DFT results

Compound; Space group; Functional; Longitudinal sound speed in the polycrystalline material [km s⁻¹]; S-wave velocity of the polycrystalline material [km s⁻¹]; Debye temperature from elastic wave velocities [K]
La6InSe8; Fm-3m; PET-OMat-S (machine-learned potential); 3.905; 2.081; 222.2